Computed values

## N5Ta3 in No. 63, B on the Ta site, 8f site, 6-fold N coordination, ⟨d⟩ = 2.09 Å
r2SCAN with HSE06 band edges results
remark: a charge may not be stable; a further charge may be stable
most positive stable charge state: 4 e
lowest thermodynamically stable charge state: -2 e

## isolated slab with 6 metal-atom layers built from bulk antipolar Pbca HfO2 in the (100) orientation, 1 adsorbed H2O per face per 26 Å² surface unit cell, indices based on a 10.0 × 5.2 × 5.0 Å unit cell
one-shot HSE06 on r2SCAN+rVV10 orbitals and geometries results
remark: not checked against measurements; sensitive to the arrangement of H
IE shift vs. bare film (from bulk E_v, avg. of both faces): -0.90 eV

## clean ruthenium (0001) surface, tricarbonyl(2,3-dimethylbutadiene)ruthenium adsorbed on a full inhibitor layer of aniline (bound by aniline → C6H6N* + ½ H2; 1.9 per nm²), 1.57 nm² slab cell, gas phase at 10 Pa
transition-state theory on rev-vdW-DF2//r2SCAN+rVV10 results
remark: not checked against measurements; it binds more strongly between the inhibitors; with estimated vibrations
lg θ_eq for molecular adsorption at 250 °C, with no reactions considered: -8.6

## Rh–Hg pair (neutral atoms, isolated), lowest electronic state found, head-on collision, vs. center-of-mass energy
scalar-relativistic PBE0 results
remark: not checked against measurements
minimum approach distance at an energy of 1 eV: 2.151 Å
minimum approach distance at an energy of 3 eV: 2.004 Å
minimum approach distance at an energy of 10 eV: 1.772 Å
minimum approach distance at an energy of 30 eV: 1.527 Å
minimum approach distance at an energy of 100 eV: 1.243 Å
minimum approach distance at an energy of 300 eV: 0.988 Å

## hexagonal MoP, r2SCAN-relaxed structure
HSE06 + Boltzmann transport with a constant mean free path results
remark: not checked against measurements
orbital magnetoresistance with the field perpendicular to the current (three-axis average, field × mean free path = 100 T nm): 0.18 %
orbital magnetoresistance with the field perpendicular to the current (three-axis average, field × mean free path = 1000 T nm): 7.6 %
longitudinal orbital MR (three-axis average, field × mean free path = 100 T nm): 0.050 %
longitudinal orbital MR (three-axis average, field × mean free path = 1000 T nm): 3.0 %

## Al adatom on free-standing 1L 1H-TaS2 with one top-face S atom exchanged for O
rev-vdW-DF2 results
remark: the same calculation in r2SCAN+rVV10 missed its lab check
binding strength at the deepest site, measured from the isolated atom (positive if bound): 3.66 eV
E_TS (through-sheet penetration, free atom = 0): -0.75 eV
lowest-energy-site energy with respect to bulk aluminum: -0.32 eV
ΔE_TS for passing through the sheet (ref. bulk Al): 2.60 eV
most favorable site energy, adatom on the perfect sheet as reference: -0.23 eV
saddle-point energy for permeation through the sheet, relative to an adatom on the pristine sheet: 2.68 eV

## wurtzite OZn, complex of the H interstitial and N on the O site, charge +1, spin 1/2, about Cs symmetry, nucleus: Zn with 3 O at 1.90 to 1.93 Å and 1 H at 2.09 Å, 2.76 Å from the atom with the most spin
HSE06 results
⁶⁷Zn electric quadrupole coupling e²qQ/h: 53.9 MHz
asymmetry parameter η: 0.15
Voronoi atomic spin population ρ: 0.004 electrons
local s-channel spin population (PAW-sphere projection): -0.002 electrons
N_d↑ − N_d↓ in the atom's PAW sphere: 0.006 electrons

## isolated Mo adatom on 2 ML of pseudomorphic Cu on Ir(111)
RPBE results
remark: the same calculation in r2SCAN+rVV10 missed its lab check on metal adatoms; the adatom is metastable, as it's lower once it enters or rearranges the surface; functionals disagree on its spin; the added element's arrangement is assumed
adatom adsorption energy, E_ads = E(slab+atom) − E(slab) − E(atom): -1.984 eV

## Nb on W's site in free-standing monolayer 2H-WSe2
HSE06 results
remark: such sites, shapes and spins missed their lab check
total magnetic moment (spin only) in charge state -1: 0.0 μB
shortest Nb–Se bond length, charge state -1: 2.56 Å
Q_B(Nb) at q = -1: 1.49 e

## t-phase ZrO2 (P42/nmc) with 12.5% Ga (cation-site basis) and 3.12% compensating O vacancies (O-site basis), epitaxially strained to the (001) plane of the polar phase at -2% biaxial strain, in its own lowest-energy orientation, single Zr28Ga4O62 SQS
PBEsol results
remark: not checked against measurements; the tetragonal cell is distorted, and is tetragonal only on average
shortest cell edge in the pseudocubic setting: 4.936 Å
middle pseudocubic lattice parameter: 5.144 Å
largest pseudocubic lattice parameter: 5.158 Å

## HF adsorbed on F-terminated Si(111), with one F on each top Si atom, molecularly adsorbed at 0.87 per nm²
r2SCAN+rVV10 results
remark: an idealized termination
deformation energy of the substrate: 0.14 eV
ΔE_def of the adsorbate: 0.00 eV
adsorbate-surface interaction energy E_int at the adsorbed geometry: -0.31 eV
nonlocal correlation contribution to the adsorption energy (dispersion): -0.09 eV
adsorption ΔZPE: 0.06 eV
ω_max of the adsorbate (harmonic): 3892 1/cm

## otherwise clean Si0.5Ge0.5(001)-2×1, strained to the lattice of Si (−2.0%), reaction Cl* + H* → HCl(g) (recombinative desorption) at neighbouring atoms of two dimers in one row (Ge-Cl and Ge-H), 2.36 nm² cell
rev-vdW-DF2//r2SCAN+rVV10 results
remark: not checked against measurements; one random arrangement of the alloy
energy change of reaction, final state = separated products: 1.43 eV
reaction energy, final state = products on the surface before desorption: 1.02 eV
desorption energy of the volatile product: 0.41 eV